Simulation summary

B3LYP-D4/C-PCM with 12 explicit outer waters gives [Y(OH)(H₂O)₇]2+ (solvent: water) (trigonal dodecahedral, S = 0) a d_avg(Y–OH) of 2.255 Å, a ⟨r(Y–OH2)⟩ of 2.444 Å, an average number of solute–outer water hydrogen bonds with the solute as donor of 12.5 and a mean number of hydrogen bonds donated to the solute by outer-shell water molecules of 4.5.
B3LYP-D4/C-PCM with 12 explicit outer waters predicts that aqueous-phase [Y(OH)₄(H₂O)₂]− (singlet state, octahedral geometry) has a d_avg(Y–OH) of 2.251 Å, a ⟨r(Y–OH2)⟩ of 2.458 Å, an average number of solute–outer water hydrogen bonds with the solute as donor of 6 and a mean number of hydrogen bonds donated to the solute by outer-shell water molecules of 8.